Calculated properties

r2SCAN meta-GGA predicts that AlTi4Sb [C2/m] has a quadrupole coupling size (Sb) of 143 MHz and a highest NQR line (Sb) of 40.7 MHz. r2SCAN meta-GGA gives KRb3Cs2F6 [C2/m] a quadrupole coupling size (K) of 1.20 MHz and a highest NQR line (K) of 0.624 MHz. r2SCAN meta-GGA gives CaLaCu2Ge4 [Amm2] a quadrupole coupling size (La) of 26.5 MHz and a highest NQR line (La) of 5.52 MHz. r2SCAN meta-GGA predicts that LaIrAl [Pnma] has a quadrupole coupling size (Al) of 3.01 MHz and a highest NQR line (Al) of 0.880 MHz. r2SCAN meta-GGA predicts that ordered Sr0.5Ca0.5MgIn [P-3m1] has a quadrupole coupling size (Ca) of 0.299 MHz, a highest NQR line (Ca) of 0.064 MHz, a field gradient Vzz (Mg) of 1.59 ×10²¹ V/m², a field gradient's asymmetry (Mg) of 0.00, a quadrupole coupling size (Mg) of 7.67 MHz and a highest NQR line (Mg) of 2.30 MHz. r2SCAN meta-GGA predicts that NbNiAuZn [P4mm] has a quadrupole coupling size (Ni) of 1.51 MHz, a highest NQR line (Ni) of 0.754 MHz, a field gradient Vzz (Zn) of 0.07 ×10²¹ V/m², a field gradient's asymmetry (Zn) of 0.00, a quadrupole coupling size (Zn) of 0.200 MHz and a highest NQR line (Zn) of 0.060 MHz. r2SCAN meta-GGA predicts that Fe3MnTi2 [R-3m] has a quadrupole coupling size (Mn) of 46.4 MHz, a highest NQR line (Mn) of 13.9 MHz, a field gradient Vzz (Fe) of -6.67 ×10²¹ V/m² and a field gradient's asymmetry (Fe) of 0.09. r²SCAN+rVV10 gives SnInRbCl6 [P312] a quadrupole coupling size (Cl) of 19.2 MHz and a highest NQR line (Cl) of 10.6 MHz. r2SCAN meta-GGA gives Eu2BN2Cl [R-3m] a quadrupole coupling size (B) of 3.46 MHz, a highest NQR line (B) of 1.73 MHz, a field gradient Vzz (N) of -0.35 ×10²¹ V/m², a field gradient's asymmetry (N) of 0.00, a quadrupole coupling size (N) of 0.174 MHz and a highest NQR line (N) of 0.131 MHz. r2SCAN meta-GGA gives CuTi6Sb2 [P-62m] a quadrupole coupling size (Sb) of 83.0 MHz and a highest NQR line (Sb) of 24.9 MHz. r2SCAN meta-GGA gives BeMgH4 [I41/amd] a quadrupole coupling size (Be) of 0.228 MHz, a highest NQR line (Be) of 0.114 MHz, a field gradient Vzz (H) of 1.05 ×10²¹ V/m², a field gradient's asymmetry (H) of 0.43, a quadrupole coupling size (H) of 0.073 MHz and a highest NQR line (H) of 0.062 MHz. r²SCAN+rVV10 gives C12H18MoN6O3 [R-3] a quadrupole coupling size (O) of 1.72 MHz and a highest NQR line (O) of 0.510 MHz. r2SCAN meta-GGA gives LaNiRhGaSb [P4/nmm] a quadrupole coupling size (Ga) of 25.9 MHz, a highest NQR line (Ga) of 12.9 MHz, a field gradient Vzz (Sb) of 4.67 ×10²¹ V/m², a field gradient's asymmetry (Sb) of 0.00, a quadrupole coupling size (Sb) of 61.3 MHz and a highest NQR line (Sb) of 18.4 MHz. r²SCAN+rVV10 predicts that SnLa2CaO [P4/mmm] has a quadrupole coupling size (La) of 47.9 MHz, a highest NQR line (La) of 10.1 MHz, a field gradient Vzz (Sn) of -5.64 ×10²¹ V/m², a field gradient's asymmetry (Sn) of 0.00, a field gradient Vzz (O) of 0.59 ×10²¹ V/m² and a field gradient's asymmetry (O) of 0.00. r2SCAN meta-GGA predicts that Nb4ZnGaC2 [P-6m2] has a quadrupole coupling size (Ga) of 57.9 MHz, a highest NQR line (Ga) of 28.9 MHz, a field gradient Vzz (C) of 0.11 ×10²¹ V/m² and a field gradient's asymmetry (C) of 0.00. r²SCAN+rVV10 predicts that SrGeSe3 [C2/m] has a quadrupole coupling size (Ge) of 29.9 MHz and a highest NQR line (Ge) of 4.62 MHz.